Simulation summary

LDA run on TiSnSe4 (P-3m1, No. 164), antimony substituting for titanium, 1 out of 6 finished: theoretical gap between filled and empty levels = 0.000 eV
HSEsol run on CrHfCN (Cm), neutral N vacancy, 32-atom cell (remark: doubtful: the moment doesn't fit the electron count, so bands are partly filled on this k-mesh) finished: theoretical gap between filled and empty levels = 0.000 eV, net spin moment of the cell = 5.5 μB, largest spin moment on one atom = 2.738 μB
r2SCAN+rVV10 run on GaAl2N2P (P1) finished: theoretical gap between filled and empty levels = 0.044 eV
LDA run on Ga7P2AsSb4 (R3m, No. 160) finished: theoretical gap between filled and empty levels = 0.000 eV
PBEsol run on SnGeSi10 (Pmm2, No. 25), indium substituting for tin, 1 out of 4 finished: theoretical gap between filled and empty levels = 0.000 eV
HSE06 run on InGa3BP5 (R3m, No. 160), tin substituting for indium, 1 out of 7 finished: theoretical gap between filled and empty levels = 0.000 eV
PBEsol run on Ag3VS3Se (R3m, No. 160), magnesium substituting for silver, 1 out of 12 finished: theoretical gap between filled and empty levels = 0.189 eV
r²SCAN run on HfZrTiPdNi3As4 (P1, No. 1), neutral interstitial arsenic, 33 atoms/cell finished: theoretical gap between filled and empty levels = 0.000 eV
HSE06 run on Ba2FeGe2O7 (P-421m), neutral O vacancy (next to 1 Ge), 48-atom cell finished: theoretical gap between filled and empty levels = 2.301 eV, net spin moment of the cell = 16 μB, largest spin moment on one atom = 3.475 μB
DD-RSH-CAM run on Mg2GeO4 (Fd-3m), H substituting for O, 1 in 32 finished: theoretical gap between filled and empty levels = 3.506 eV, net spin moment of the cell = 1 μB, largest spin moment on one atom = 0.348 μB
DD-r2SCANH run on ZnSnO3 (R32, No. 155), neutral interstitial tin, 40 atoms/cell finished: theoretical gap between filled and empty levels = 2.215 eV
PBEsol run on Cu2CdIn2Se5 (P1, No. 1), neutral copper monovacancy (site 2 of 2), 30 atoms/cell finished: theoretical gap between filled and empty levels = 0.000 eV